- Mg₃ZnTe₄ (space group #121), temperature: 300: r²SCAN+rVV10 lattice thermal conductivity along the c axis at 300 K (BTE, r2SCAN) 10.80 W/m-K
- ZnSiAsP (space group #9), temperature: 300: DFT (r2SCAN) lattice thermal conductivity along the c axis at 300 K (BTE, r2SCAN) 24.19 W/m-K